Calculated properties

crystal; case; theory; remark; core-level C 1s binding energy (from the vacuum level of the adsorbate-free surface, calibrated to one measured line) [eV]
OH-terminated α-cristobalite SiO2(101) bearing 4.9 single Si–OH groups per square nanometer; "C atom (in a molecule with no bond to the surface; bonded to 2 H and 2 C) of intact adsorbed EtCOOH, adsorbate coverage of 0.61 per nm²"; r²SCAN ΔSCF on r²SCAN+rVV10 geometries; its lab check passed, but had no case like this; 291.12